DFT results

hydroxylated monoclinic ZrO2(-111) with 4.5 bridging OH nm⁻², reaction [C4H8O]H* + Ru(EtCp)2 → [C4H8O]Ru(EtCp)* + EtCpH (Ru(EtCp)2 = bis(ethylcyclopentadienyl)ruthenium) at a full inhibitor layer of butanal (bound by butanal + H* → C4H9O*; 3.0 per nm²), less one molecule per cell,, 1.33 nm² slab cell, gas phase at 10 Pa; transition-state theory on optB88-vdW//r2SCAN+rVV10 (remark: not checked against measurements; an unconfirmed saddle; with estimated vibrations); log k (base 10, k in s⁻¹) for the surface reaction from the adsorbed state at 250 °C: -12.1
a-Ga-Zn-O (cation ratio Ga:Zn = 5:1), O atom (bonded to 3 Ga; 3.23 Å from the defect) at interstitial H (charge -1; as H on metal; nearest metals Ga at 1.6 Å, Ga at 2.1 Å, Ga at 3.0 Å, Ga at 3.1 Å and Zn at 3.3 Å); HSE06 on r2SCAN geometries (remark: such values missed their lab check; a learned potential made the glass; usually not the lowest form at this charge; includes a lasting rearrangement of the glass); ¹⁷O C_Q: 5.99 MHz
iron (Fe) [#229], mixed edge-screw dislocation with b = 1/2⟨111⟩ and its line at 71° to the Burgers vector, dislocation with b = 1/2⟨111⟩ lying along ⟨111⟩ in the (110) slip plane, periodic dipole model, 21 Å between cores; RPBE (remark: not checked against measurements); lower bound of the signed atomic volume change (Voronoi, vs. bulk) at the core: -4.4 %; upper limit of the per-atom Voronoi volume change with respect to the perfect crystal, core region: 13.8 %; edge-component core width (25%–75% of the slip): 5.3 Å
oxygen vacancy with 2 incorporated hydrogen atoms near the interface of amorphous HfO2 on amorphous In3GaZn2O8, depth in a-HfO2 = 0.0 Å, relative to interface 2; r2SCAN meta-GGA (remark: one site in one model; the passivant doesn't stay bonded at the defect; this method missed its lab check); length of the O-H bond, charge +4: 0.988 Å; oxygen–hydrogen harmonic stretching wavenumber, charge state +4: 3172 cm-1; anharmonic O-H stretch wavenumber, charge state +4: 2768 cm-1; harmonic O-D stretching-mode wavenumber in the +4 charge state: 2309 cm-1; anharmonic O–D stretching-mode wavenumber (q = +4): 2102 cm-1
B-doped 4H-SiC (P6₃mc, 1.56% of C sites substituted, 7.6×10²⁰ cm⁻³), ordered array of neutral impurities on quasi-cubic (k) sites, 4 nearest-neighbor Si, pure host's r2SCAN lattice, local symmetry 3m, spin-orbit coupling neglected; HSE06 on r2SCAN geometries (remark: not checked against measurements; another form is close in energy, and other methods may prefer it; its carriers are neither clearly free nor bound); change in CBM energy due to doping, with the host atom cores as reference: 0.045 eV; Bloch spectral weight of the CB edge: 99 %; boron character of the conduction band edge: 0.5 %; exchange splitting of the conduction band minimum (minority minus majority spin): 0.006 eV
CO2* → CO* + O* step on an Rh(111) surface pre-dosed with 6.0 CO per nm², lateral cell area: 1.01 nm²; harmonic transition-state theory on r2SCAN+rVV10//rev-vdW-DF2 (remark: the same calculation in rev-vdW-DF2 missed its lab check on clean surfaces' barriers; the slab's lower magnetic state isn't used); lg(k_fwd/s⁻¹) at 200 °C: 2.7; lg(k_fwd/s⁻¹) at 300 °C: 4.2; lg(k_fwd/s⁻¹) at 400 °C: 5.3; log10(k_rev/s⁻¹) at 300 °C, per site at unit coverages: 1.9; log10 of the unblocked reaction probability per gas-surface encounter at 300 °C (no blocking by the layer): -6.4
gaseous TaF4(SMe), name: tetrafluoro(methanethiolato)tantalum; binary-encounter-Bethe (BEB) theory on Hartree-Fock orbitals with an ωB97M-V threshold (remark: not checked against measurements; Hartree-Fock's electronic state may differ from DFT's); electron-impact ionization rate constant (Maxwellian EEDF, T_e = 2 eV): 1.7e-16 m³/s; electron-impact ionization rate constant (Maxwellian EEDF, T_e = 3 eV): 1.5e-15 m³/s; electron-impact ionization rate constant (Maxwellian EEDF, T_e = 5 eV): 1.1e-14 m³/s; electron-impact ionization rate constant (Maxwellian EEDF, T_e = 10 eV): 6.6e-14 m³/s
the gas-phase dissociative electron attachment e⁻ + CoOBr → CoBr + O⁻; ωB97M-V//ωB97X-D3(BJ) (remark: not checked against measurements; unsure, as CCSD(T) disagrees); reaction threshold energy from thermochemistry at 0 K: 2.32 eV
amorphous InGaZnO4 of low density (5.53 g/cm³), Zn atom (bonded to 4 O; 2.47 Å from the defect) at an O vacancy holding one H (charge -1; as H on metal; the missing O was bonded to 1 Ga and 2 Zn; nearest metals Zn at 1.8 Å, Zn at 2.5 Å, Ga at 2.7 Å, Zn at 3.4 Å and Ga at 3.8 Å); r2SCAN meta-GGA (remark: such values missed their lab check; a learned potential made the glass; metals trap two of the electrons, and in HSE06 such forms are almost never as stable as charge +1); C_Q (e²qQ/h) of ⁶⁷Zn: -34.9 MHz; η (EFG): 0.44
gaseous CBr, name: bromomethylidyne radical; ωB97X-D3(BJ); distance between the carbon and bromine atoms: 1.811 Å
an isolated pair of neutral Na and Cd atoms, lowest electronic state found, relative to the separate atoms; scalar-relativistic LDA (remark: not checked against measurements); interaction energy ΔE_int at 1.8 Å: 4.008 eV; interaction energy ΔE_int at 2 Å: 1.960 eV; interaction energy ΔE_int at 2.2 Å: 0.867 eV; interaction energy ΔE_int at 2.4 Å: 0.274 eV; interaction energy ΔE_int at 2.6 Å: -0.038 eV; interaction energy ΔE_int at 2.8 Å: -0.190 eV
subsurface interstitial S under the Al-terminated RuAl(100) surface, 1.4 S atoms/nm², most stable site up to 2.15 Å deep; rev-vdW-DF2 (remark: a host atom moved far off its site; metastable, as a structure with a displaced host atom lies over 1 eV lower); height of S relative to the top atomic plane of the clean surface: -1.92 Å; distance between S and the closest Ru atom: 2.14 Å; distance between S and the closest Al atom: 2.26 Å; S Bader charge: -1.06 e
(Y_Zr, V_O) defect pair at the 180° domain wall parallel to (010) in the polar orthorhombic Pca2₁ phase of ZrO2, opposite sign of tetragonal distortion in the two domains, no polar-layer offset, local Pbca structure, defect of charge +1 at fractional coordinates (0, 0, 0) and (0.25, -0.25, 0.25) of the paraelectric parent, 3-coordinated oxygen site, wall area 54 Å² per defect; r2SCAN+rVV10 (remark: not checked against measurements; the defect's form is only metastable; uncorrected for its images' field, which can attract the wall); E_b to the domain wall (positive if attractive): 0.019 eV; absolute value of the defect energy difference between the two domains: 0.000 eV
Si [Fd-3m], ordered alloy with Te on 1 of 16 Si sites, neutral Si15Te cell of symmetry F-43m, in shear on (111) along [11-2], other stresses relaxed; RPBE; true stress in shear at 21% strain: 4.01 GPa; true stress in shear at 24.5% strain: 4.60 GPa; true stress in shear at 28% strain: 5.22 GPa; true stress in shear at 31.5% strain: 5.74 GPa; true stress in shear at 35% strain: 6.01 GPa; true stress in shear at 38.5% strain: 6.10 GPa
Si dangling bond (back-bonded to two Ge and one Si) near the HfO2/SiO2/Si0.75Ge0.25(001) interface with Si0.75Ge0.25 strained to Si, 0.6 Å into the Si0.75Ge0.25 from interface 4, the lower (001) face of Si0.75Ge0.25 against SiO2, total charge +1, reaction: Si-H + H in a bond of the channel → bare Si + H2; r2SCAN + transition-state theory with a kT/h prefactor (remark: one path at one site in one model; a lower spin state wasn't relaxed; the same calculation in HSE06 missed its lab check); log₁₀ of the forward reaction rate (s⁻¹) including zero-point energy at 125 °C: 4.2; log₁₀ of the forward reaction rate (s⁻¹) including zero-point energy at 400 °C: 8.0; log10(k_reverse [s⁻¹]) at 125 °C, incl. ZPE: 8.5; log10(k_reverse [s⁻¹]) at 400 °C, incl. ZPE: 10.5
β-Si3N4(10-10) slab capped with 4.5 NH2/nm² and 4.5 NH/nm², etch step (*N)3Si(NH2) + HF(g) → (*N)3SiF + NH3(g) (HF replacing NH2), 1.32 nm² slab model; r2SCAN+rVV10 (remark: the saddle covers only a later part of the step); Si-F distance at the transition state (a bond that the reaction forms): 2.22 Å; N-H distance at the transition state (a bond that the reaction forms): 1.01 Å; fluorine–hydrogen separation in the transition state for the bond that breaks: 1.92 Å; silicon–nitrogen separation in the transition state for the bond that breaks: 1.88 Å
pristine W(110), ordered monolayer of the sulfonic acid C4H10O3S (R-SO3H → RSO3* + ½ H2, R = butyl); optB88-vdW on rev-vdW-DF2 geometries (remark: not checked against measurements; a small difference, which magnifies errors); reaction energy ΔE_r per molecule inserted into the monolayer (from 3.54 to 4.04 molecules/nm², negative if downhill): -3.2 eV; reaction energy ΔE_r per molecule inserted into the monolayer (from 4.04 to 4.72 molecules/nm², negative if downhill): -3.4 eV
In2O3 (amorphous), In atom (bonded to 6 O at 2.03 to 2.36 Å), defect-free, melt-quenched sample 2; r2SCAN meta-GGA (remark: such values missed their lab check, which had only other elements; a learned potential made the glass); C_Q (e²qQ/h) of ¹¹⁵In: 176 MHz; η (EFG): 0.65
wurtzite zinc oxide, silicon substituting for zinc (Si_Zn), charge state +2; HSE06 hybrid DFT; distance between Si and its 4 nearest O neighbours: 1.67 Å; Si–O bond-stretching force constant (4 nearest O neighbours): 18.3 eV/Å²
free-standing (001) slab of polar orthorhombic (Pca21) Hf0.5Zr0.5O2 with 4 cation layers, polar c axis, alternating Hf and Zr planes, 2 H2O adsorbed on each surface per 26 Å² cell, surfaces labeled by the as-cut polarization; r2SCAN+rVV10 (remark: not checked against measurements; the film left that phase as it relaxed, and what it became depends on the search); ECoN in cation layer 1 (numbered from the positive face of the polarization): 6.7; ECoN in cation layer 2 (numbered from the positive face of the polarization): 6.7; ECoN in cation layer 3 (numbered from the positive face of the polarization): 6.7; ECoN in cation layer 4 (numbered from the positive face of the polarization): 6.7
electron-impact fragmentation of WF5(SH) gas into the positive ion WF5⁺ and the negative ion SH⁻; r2SCAN-D4//ωB97X-D3(BJ) (remark: not checked against measurements); reaction threshold energy from thermochemistry at 0 K: 9.16 eV
protonolysis reaction SiH3N(CH3)2(g) + CH3OH(g) → SiH3OCH3(g) + HN(CH3)2(g); ωB97X-D3(BJ); Δ‡S at 298 K and 1 bar (singlet PES, referenced to separated reactants): -170.6 J/(mol K); change in zero-point energy on going from the free reactants to the singlet transition state: -1.9 kJ mol⁻¹
process WCl2(OH)(g) + e⁻ → WCl(OH)(g) + Cl⁺(g) + 2e⁻; CCSD(T)//ωB97X-D3(BJ) (remark: not checked against measurements; a ground state's spin is unsure); reaction threshold energy from thermochemistry at 0 K: 17.09 eV
isolated system of one neutral vanadium atom and one neutral tungsten atom, lowest-energy spin-unrestricted solution found; scalar-relativistic MP2 (remark: less sure, as one determinant describes the pair poorly; unlike r2SCAN's); twice the total spin projection (2S_z) at 2 Å: 5
niobium arsenide (NbAs) [#109], freestanding 1.18-nm-thick (001)-oriented thin film, 8 atomic planes, different top and bottom terminations (top: Nb), ordered array of 8.3 H adatoms per nm² on the upper surface; r2SCAN meta-GGA (remark: this method missed its lab check on elements' work functions; magnetic here, unlike the bulk, perhaps spuriously); average work function of the top and bottom surfaces: 5.21 eV
bare Cu(111) surface, reaction MoF6 → MoF5* + F*, 0.88 nm² slab cell, gas phase at 10 Pa; transition-state theory on optB88-vdW//r2SCAN+rVV10 (remark: r2SCAN+rVV10 missed its lab check on sticking probabilities; the product can fall back, so it assumes a further step that takes 1 s); log10 of the net turnover frequency in s⁻¹ at 150 °C, neglecting competing reactions: -12.8; log10 of the net turnover frequency in s⁻¹ at 250 °C, neglecting competing reactions: -12.2; log10 of the net turnover frequency in s⁻¹ at 350 °C, neglecting competing reactions: -12.1; log10 of the net turnover frequency in s⁻¹ at 450 °C, neglecting competing reactions: -11.9
one Al atom on suspended single-layer 1H-MoS2 with one O substituting for S on the upper side, adsorption site on approach from below; r2SCAN+rVV10 (remark: the spin state depends on the k-mesh); Hirshfeld spin moment of Al: 0.00 μ_B; net magnetic moment (spin): 1 μ_B
organosilicate glass (SiCOH) with one methyl group to each Si (modelled as Si22C22O33H66), reaction Si-O + HCl → Si-Cl + H-O of one molecule with one Si-O bond, at one 1.63 Å bond picked as typical, with the attacked Si bonded to 3 O and 1 C, and the leaving O to 2 Si at an angle of 133° to the bond, in the product; r2SCAN+rVV10 (remark: the glass is a bond-switching model); Si(attacked)–O(leaving) distance: 3.33 Å; d(Si–Cl) between the attacked atom and the Cl from the molecule: 2.04 Å; Cl–H distance (Cl from the molecule, H the transferred atom): 3.25 Å; leaving O–transferred H separation: 0.97 Å
reaction Al(Me-amd)(CH3)2* → Al(Me-amd)(CH3)* + CH3* on Co(0001), Me-amd: N,N'-dimethylacetamidinate; rev-vdW-DF2 (remark: this method missed its lab check; an earlier saddle may be higher; only an estimate, as no saddle converged); E_TS − E_IS, with the adsorbed reactant as initial state: 0.35 eV; E_TS − E(gas-phase reactant): -1.31 eV
N dangling bond (backed by three Ga) with added H near the interface of SiO2 on the polar faces of Al0.25Ga0.75N, N-face Al0.25Ga0.75N(000-1)/SiO2, interface no. 2, 1.1 Å on the Al0.25Ga0.75N side; HISS (remark: one site in one model; a lower structure may be missing; not checked against measurements); E_bind of H (isolated-atom reference, positive = stable against loss of the atom), same charge 0 with and without the atom: 5.00 eV; H binding energy E_b (free-atom reference, E_F at the Al0.25Ga0.75N VBM, positive = bound): 5.00 eV; binding energy with respect to free atomic hydrogen for a mid-gap Fermi level in Al0.25Ga0.75N (positive means favourable): 5.00 eV; binding energy with respect to free atomic hydrogen for a Fermi level at the Al0.25Ga0.75N conduction-band edge (positive means favourable): 2.79 eV
CH3CHC* → CH3CC* + H* on Al/Co-terminated CoAl(110); rev-vdW-DF2; TS C···H distance (bond cleavage): 1.44 Å; absolute value of the transition-state imaginary frequency, frozen slab: 601 cm-1; transition-state net Bader charge of the adsorbate: -0.90 e; ZPE(TS) − ZPE(reactant state): -0.16 eV
gaseous TiHCl3, name: trichlorohydridotitanium; ωB97M-V//ωB97X-D3(BJ) (remark: not checked against measurements); IE_v: 11.96 eV; adiabatic ionization energy (rearranged cation): 8.94 eV; vertical electron affinity EA_v: 2.13 eV; adiabatic electron affinity (EA_a): 2.70 eV; VDE of the anion: 3.14 eV